PtRuO4 in P21/c
functional: r²SCAN
average Bader volume per Pt atom: 12.3 Å^3
average Bader volume per Ru atom: 10.7 Å^3
average Bader volume per O atom: 10.3 Å^3

K<sub>2</sub>PuF<sub>6</sub> in Immm, no. 71
functional: r²SCAN+U
average Bader volume per K atom: 18.8 Å^3
average Bader volume per Pu atom: 15.4 Å^3
average Bader volume per F atom: 15.5 Å^3

TaMoC in P4/nmm
functional: r²SCAN
average Bader volume per Ta atom: 11.7 Å^3
average Bader volume per Mo atom: 15.8 Å^3
average Bader volume per C atom: 11.1 Å^3

CaCu<sub>4</sub>Si<sub>3</sub> in P4/mmm, no. 123
functional: r²SCAN
average Bader volume per Ca atom: 12.7 Å^3
average Bader volume per Cu atom: 14.2 Å^3
average Bader volume per Si atom: 17.2 Å^3

Ba<sub>10</sub>LaBi<sub>9</sub>O<sub>30</sub> in P-1, no. 2
functional: r²SCAN
average Bader volume per Ba atom: 24.0 Å^3
average Bader volume per La atom: 17.6 Å^3
average Bader volume per Bi atom: 14.3 Å^3
average Bader volume per O atom: 14.9 Å^3

TaNb<sub>2</sub>Te<sub>4</sub>Se<sub>2</sub> in P3m1, no. 156
functional: r²SCAN+rVV10
average Bader volume per Ta atom: 14.8 Å^3
average Bader volume per Nb atom: 15.6 Å^3
average Bader volume per Te atom: 33.3 Å^3
average Bader volume per Se atom: 30.1 Å^3

LaMg<sub>2</sub>Ge in P4/mmm, no. 123
functional: r²SCAN
average Bader volume per La atom: 25.6 Å^3
average Bader volume per Mg atom: 17.3 Å^3
average Bader volume per Ge atom: 39.1 Å^3

B2 ScRh in Pm-3m
functional: r²SCAN
average Bader volume per Sc atom: 10.1 Å^3
average Bader volume per Rh atom: 23.0 Å^3

Sr2Au4Zn3Ga in P-4m2
functional: r²SCAN
average Bader volume per Sr atom: 19.1 Å^3
average Bader volume per Au atom: 27.6 Å^3
average Bader volume per Zn atom: 15.6 Å^3
average Bader volume per Ga atom: 17.6 Å^3

Fe<sub>3</sub>GaB in C2/m, no. 12
functional: r²SCAN
average Bader volume per Fe atom: 10.9 Å^3
average Bader volume per Ga atom: 14.4 Å^3
average Bader volume per B atom: 7.9 Å^3

Na2TlBiBr6 in R3
functional: r²SCAN+rVV10
average Bader volume per Na atom: 9.6 Å^3
average Bader volume per Tl atom: 33.0 Å^3
average Bader volume per Bi atom: 22.5 Å^3
average Bader volume per Br atom: 41.5 Å^3

MnCoSn4 in I4/m
functional: r²SCAN
average Bader volume per Mn atom: 14.1 Å^3
average Bader volume per Co atom: 14.5 Å^3
average Bader volume per Sn atom: 23.2 Å^3